| Compound | Symmetry | Case | Functional | Remark | Net spin moment of the cell [μB] | Largest spin moment on one atom [μB] |
|---|---|---|---|---|---|---|
| In2GaP3 | Pmn21 | neutral Ga-on-P antisite (next to 4 In), 24-atom cell | DFT-r2SCAN | doubtful | 0.111 | 0.016 |
| rock-salt calcium oxide | Fm-3m | Sc dopant on a Ca site, dopant: Sc, 12.5% | mBJ | doubtful: the moment doesn't fit the electron count, so bands are partly filled on this k-mesh | 0.511 | 0.226 |